otherwise hydrogen-covered silicon (001)-(2×1) surface with SB steps in the nonrebonded configuration, reaction Si3H8(g) → Si2H5* + SiH3* (dissociative adsorption) at two neighbouring atoms of a step's edge (bare Si and bare Si), surface cell area 4.73 nm² by r2SCAN+rVV10 -> Si-Si distance at the transition state (a bond that the reaction forms, shorter of two) 2.51 Å, Si-Si distance at the transition state (a bond that the reaction forms, longer of two) 3.19 Å, d(Si–Si) at the TS (bond cleaved) 2.49 Å, lower bound on the TS imaginary frequency 359 cm^-1